Simulation summary

[DD-PBE0 on HSE06 geometries] zircon (ZrSiO₄), F-N pair (F(O)–N(O)), charge +1, spin 1/2, about Cs symmetry, nucleus: Zr with 6 O at 2.05 to 2.25 Å, 1 N at 2.30 Å and 1 F at 2.34 Å, 2.3 Å from the atom with the most spin (remark: the isotropic part lacks core polarization): ⁹¹Zr anisotropic hyperfine coupling constant b (A∥ = a + 2b) = 0.58 MHz
[HSE] monoclinic ZrO2 (P21/c), Si on Zr's site next to interstitial O, charge +1, spin 1/2, about C1 symmetry, nucleus: Zr with 8 O at 2.04 to 2.71 Å, 2.71 Å from the atom with the most spin (remark: the isotropic part lacks core polarization): ⁹¹Zr anisotropic hyperfine coupling constant b (A∥ = a + 2b) = 0.27 MHz
[r²SCAN on HSE06 geometries] ordered Hf₀.₅Zr₀.₅O₂ (#7), Al-W pair (Al(Hf)–W(Hf)), polar orthorhombic phase, Hf and Zr in alternate (001) planes, charge 0, spin 1/2, about C1 symmetry, nucleus: Zr with 7 O at 2.06 to 2.27 Å, 3.39 Å from the atom with the most spin (remark: hardly checked against measurements for such a metal; the isotropic part lacks core polarization; in a test radical the isotropic part was over 25% off the all-electron value): ⁹¹Zr anisotropic hyperfine coupling constant b (A∥ = a + 2b) = -0.66 MHz
[PBEsol on HSE06 geometries] baddeleyite-type hafnium dioxide, Lu-Zr pair (Lu(Hf)–Zr(Hf)), charge +1, spin 1, about C1 symmetry, nucleus: Zr with 7 O at 2.07 to 2.18 Å, part of the defect, 3.69 Å from the atom with the most spin (remark: the isotropic part lacks core polarization): ⁹¹Zr anisotropic hyperfine coupling constant b (A∥ = a + 2b) = -0.24 MHz